DFT results

Cs2AgBiBr6 (Fm-3m, #225) was studied in r²SCAN, where its electron density-of-states effective mass equals 0.76 mₑ, its m*_DOS,h equals 1.10 mₑ, its average hole effective mass (r2SCAN) equals 0.41 mₑ, its minimum CB to CB+1 separation ΔE_min around the CBM equals 2.01 eV, its electron effective mass in the lightest direction equals 0.30 mₑ and its m*_e along the heaviest axis equals 0.30 mₑ.

Within r2SCAN+rVV10, Sr7Au3 (P63mc, #186) is found to have an elongation of the Wulff shape of 1.09, a flatness of the equilibrium crystal habit of 1, a proportion of the equilibrium particle surface occupied by the dominant facet type of 42 %, a weighted surface energy of the Wulff shape of 0.54 J/m^2, an energy of formation of a 5 nm nanocrystal of -0.347 eV per atom and a sphericity Ψ of the equilibrium particle shape of 0.96.

Cs2Ag2ZrTe4 (C222, #21) was studied in G₀W₀@r2SCAN (with r2SCAN's spin-orbit coupling added), where its calculated direct bandgap E_g,dir (G0W0 with SOC) equals 2.73 eV and its calculated G0W0+SOC direct–fundamental gap difference equals 0.36 eV.

MgZr2 (R-3m, #166) was studied in r²SCAN, where its G-modulus equals 45 GPa and its tensile modulus equals 111 GPa.

Sr2Pb (Pnma, #62) was studied in r²SCAN, where its density ρ equals 5.41 g/cm3, its E_hull (compound itself excluded from the hull) equals -77 meV per atom and its cohesive energy per atom equals 2.85 eV per atom.

Hf3Si(211) (P42/n, #86) was studied in r²SCAN, where its surface energy σ equals 2.19 J/m^2.

Within r²SCAN, a neutral Sc vacancy in Sc3Co2Ge3 (Cmcm) is found to have a net moment change per monovacancy (ΔM_vac) of 0.68 μB.

Within HSE06, Al2MoO6 (P42/mnm, #136) is found to have an E_form of -2.52 eV per atom.

kesterite AgCuZnSnSe4(110) was studied in r2SCAN+rVV10 (remark: may be polar), where its surface energy σ equals 0.56 J/m^2.

MgZrZn2 (P4/mmm, #123) was studied in r2SCAN+rVV10, where its G-modulus equals 56 GPa and its tensile modulus equals 140 GPa.

N on S's site in Ag2CdSiTeS3 (Cm) was studied in the study of a defect (r2SCAN, against HSE06's band edges), where its defect formation energy for a midgap Fermi level, minimized over the allowed atomic chemical potentials equals 2.49 eV.

Pb8MnZr7O24 (Pm-3m, #221) was studied in r2SCANh, where its net magnetic moment μ equals 0.00 μB/atom.

Within r²SCAN, TiNbRe2 (Fm-3m) is found to have an E_form of -0.44 eV per atom.

Within HSE06+D3, SeO2 (P42/mbc) is found to have a net magnetic moment μ of 0.00 μB/atom.

Sr15Ta15BO45 (C2/m) (no spin) was studied in r²SCAN, where its density ρ equals 8.09 g/cm3, its cohesive energy per atom equals 6.74 eV per atom and its DOS(E_F) equals 0.221 per eV per atom.

Within r2SCAN+rVV10, SrGaSn (P63/mmc) is found to have an E_form of -0.66 eV per atom.